DFT results

According to r2SCAN + Boltzmann transport, C49 ZrSi₂ (remark: this method missed its lab check) has a phonon-limited electrical resistivity along a at 295 K of 14.4 micro-ohm cm, an electron-phonon resistivity at 295 K along [010] of 33.5 micro-ohm cm, a ρc(295 K), phonon-limited of 12.0 micro-ohm cm and a ρph,avg at 295 K (average over directions) of 16.4 micro-ohm cm.
According to RPBE + Boltzmann transport with electron-phonon scattering, θ-CuGa₂ (P4/mmm) (remark: the same calculation in r2SCAN missed its lab check) has a phonon-limited electrical resistivity along a at 295 K of 8.49 micro-ohm cm, a ρc(295 K), phonon-limited of 10.1 micro-ohm cm, a phonon-limited resistivity 3/Tr(σ) at 295 K of 8.97 micro-ohm cm and a carrier mean free path of the electrons at 295 K, as the ρλ product over the electron-phonon resistivity of 10.8 nm.
At the RPBE + Boltzmann transport with electron-phonon scattering level, half-Heusler MgNiBi (F-43m) (remark: the same calculation in r2SCAN missed its lab check) shows a resistivity due to electron-phonon scattering at 295 K of 11.4 micro-ohm cm and a carrier mean free path of the electrons at 295 K, as the ρλ product over the electron-phonon resistivity of 10.9 nm.
According to RPBE + Boltzmann transport with electron-phonon scattering, Al (Fm-3m) has a resistivity due to electron-phonon scattering at 295 K of 2.55 micro-ohm cm and a carrier mean free path of the electrons at 295 K, as the ρλ product over the electron-phonon resistivity of 20.0 nm.
According to r2SCAN + Boltzmann transport with electron-phonon scattering, Heusler LuAu₂In (remark: this method missed its lab check; the phonons aren't converged) has a resistivity due to electron-phonon scattering at 295 K of 17.3 micro-ohm cm and a carrier mean free path of the electrons at 295 K, as the ρλ product over the electron-phonon resistivity of 6.31 nm.
At the PBEsol + Boltzmann transport level, alpha′-Ag₃In (remark: the same calculation in r2SCAN missed its lab check) shows a resistivity due to electron-phonon scattering at 295 K of 5.06 micro-ohm cm, a resistivity due to electron-phonon scattering at 373 K of 6.44 micro-ohm cm and a resistivity due to electron-phonon scattering at 673 K of 11.7 micro-ohm cm.
According to RPBE + Boltzmann transport with electron-phonon scattering, SrBi₃ (Pm-3m) (remark: the same calculation in r2SCAN missed its lab check; without dispersion, so weakly bound layers or chains may lie too far apart) has a resistivity due to electron-phonon scattering at 295 K of 35.6 micro-ohm cm and a carrier mean free path of the electrons at 295 K, as the ρλ product over the electron-phonon resistivity of 3.84 nm.
According to r2SCAN + Boltzmann transport, ScPd (Pm-3m) (remark: this method missed its lab check) has a resistivity due to electron-phonon scattering at 295 K of 10.2 micro-ohm cm, a resistivity due to electron-phonon scattering at 373 K of 13.1 micro-ohm cm and a resistivity due to electron-phonon scattering at 673 K of 23.6 micro-ohm cm.
According to RPBE + Boltzmann transport with electron-phonon scattering, PdTe₂ (P-3m1) (remark: the same calculation in r2SCAN missed its lab check; without dispersion, so weakly bound layers or chains may lie too far apart) has a phonon-limited electrical resistivity along a at 295 K of 24.4 micro-ohm cm, a ρc(295 K), phonon-limited of 29.7 micro-ohm cm, a phonon-limited resistivity 3/Tr(σ) at 295 K of 26.0 micro-ohm cm and a carrier mean free path of the electrons at 295 K, as the ρλ product over the electron-phonon resistivity of 5.69 nm.
At the PBEsol + Boltzmann transport level, B2 MgAu (remark: the same calculation in r2SCAN missed its lab check) shows a resistivity due to electron-phonon scattering at 295 K of 5.58 micro-ohm cm, a resistivity due to electron-phonon scattering at 373 K of 7.10 micro-ohm cm and a resistivity due to electron-phonon scattering at 673 K of 12.9 micro-ohm cm.
At the r2SCAN + SOC + Boltzmann transport level, Rh₂Si (Pnma) (remark: the same calculation in r2SCAN missed its lab check; the mean free path is too short for Boltzmann transport to be reliable) shows a phonon-limited electrical resistivity along a at 295 K of 66.5 micro-ohm cm, an electron-phonon resistivity at 295 K along [010] of 70.6 micro-ohm cm, a ρc(295 K), phonon-limited of 50.8 micro-ohm cm and a ρph,avg at 295 K (average over directions) of 61.4 micro-ohm cm.
At the RPBE + Boltzmann transport level, MgNiGe (Pnma) (remark: the same calculation in r2SCAN missed its lab check) shows a phonon-limited electrical resistivity along a at 295 K of 32.9 micro-ohm cm, an electron-phonon resistivity at 295 K along [010] of 14.1 micro-ohm cm, a ρc(295 K), phonon-limited of 19.3 micro-ohm cm and a ρph,avg at 295 K (average over directions) of 19.6 micro-ohm cm.
According to PBEsol + Boltzmann transport, cubic Laves phase Al₂La (Fd-3m) (remark: the same calculation in r2SCAN missed its lab check; the mean free path is too short for Boltzmann transport to be reliable) has a resistivity due to electron-phonon scattering at 295 K of 49.9 micro-ohm cm, a resistivity due to electron-phonon scattering at 373 K of 63.5 micro-ohm cm and a resistivity due to electron-phonon scattering at 673 K of 109 micro-ohm cm.
According to r2SCAN + SOC + Boltzmann transport, TiPt8 (I4/mmm) (remark: the same calculation in r2SCAN missed its lab check) has a phonon-limited electrical resistivity along a at 295 K of 19.8 micro-ohm cm, a ρc(295 K), phonon-limited of 16.0 micro-ohm cm and a ρph,avg at 295 K (average over directions) of 18.3 micro-ohm cm.
At the RPBE + Boltzmann transport with electron-phonon scattering level, LiRhAl₂ (Fm-3m) (remark: the same calculation in r2SCAN missed its lab check) shows a resistivity due to electron-phonon scattering at 295 K of 9.25 micro-ohm cm and a carrier mean free path of the electrons at 295 K, as the ρλ product over the electron-phonon resistivity of 9.27 nm.
According to RPBE + Boltzmann transport, CsCl-type RuSi (remark: the same calculation in r2SCAN missed its lab check) has a resistivity due to electron-phonon scattering at 295 K of 4.77 micro-ohm cm, a resistivity due to electron-phonon scattering at 373 K of 6.27 micro-ohm cm and a resistivity due to electron-phonon scattering at 673 K of 11.9 micro-ohm cm.